Calculated properties

1. Bi3 Pd2 Sr2 (C2/m), (100) surface, 5.3-Å-thick slab: HSE06 hybrid DFT (remark: doubtful: it includes the strain energy of another functional's geometry) surface energy 0.40 J/m²
2. Al2 Ca2 Ga1 (C2/m), (010) surface, 4.5-Å-thick slab: r²SCAN+SOC (remark: doubtful: it includes the strain energy of another functional's geometry) surface energy 0.90 J/m²
3. Bi1 La2 Te1 (I4$_1$/amd), (101) surface, 11.6-Å-thick slab: r²SCAN+SOC surface energy 0.75 J/m²
4. Mg1 Mn1 Si1 (P4/nmm), (100) surface, 3.8-Å-thick slab: MACE-MPA-0 (machine-learned potential) surface energy 1.34 J/m²
5. Bi2 Ge1 Rh3 (Cmc2$_1$), (100) surface, 11.6-Å-thick slab: HISS (remark: doubtful: it includes the strain energy of another functional's geometry) surface energy 0.88 J/m²
6. Ge5 Y2 (Pmmn), (100) surface, 7.8-Å-thick slab: HSE06 hybrid DFT (remark: doubtful: it includes the strain energy of another functional's geometry) surface energy 0.94 J/m²
7. Ag1 Pt2 (P2$_1$/m), (100) surface, 8.1-Å-thick slab: HSE06 hybrid DFT (remark: doubtful: it includes the strain energy of another functional's geometry) surface energy 1.28 J/m²
8. BaNbRhO6 (P312), (11-20) surface, 7.9 Å film: r2SCAN meta-GGA surface energy 0.58 J/m²
9. Al4 Au1 Pd1 Y2 (Amm2), (010) surface, 6.5-Å-thick slab: WC (remark: doubtful: it includes the strain energy of another functional's geometry) surface energy 1.68 J/m²
10. Pd4AgO8 (C2/m), (110) surface, 15.6 Å film: HSE12s (remark: doubtful: it includes the strain energy of another functional's geometry) surface energy 0.68 J/m²
11. Ag2 Fe1 La5 (Pbam), (010) surface, 12.2-Å-thick slab: r2SCAN meta-GGA (remark: doubtful: it includes the strain energy of another functional's geometry) surface energy 0.69 J/m²
12. Cr2 Mn1 O8 Ta1 (Cmmm), (010) surface, 9.6-Å-thick slab: HSE06 hybrid DFT (remark: not the ground state; doubtful: it includes the strain energy of another functional's geometry) surface energy 0.78 J/m²
13. Al3 Cu1 Si2 Y3 (P$\bar{6}$2m), (10$\bar{1}$0) surface, 11.9-Å-thick slab: PET-OMAD-S (machine-learned potential) surface energy 1.29 J/m²
14. Ba3 Ge4 Zn2 (C2/m), (110) surface, 8.2-Å-thick slab: DFT (PBEsol) surface energy 0.74 J/m²
15. Ti2Ge (I4/mmm), (001) surface, 14.3 Å film: r²SCAN+SOC surface energy 1.63 J/m²
16. YInSn (P3m1), (11-20) surface, 4.6 Å film: vdW-DF-cx (remark: doubtful: it includes the strain energy of another functional's geometry) surface energy 0.89 J/m²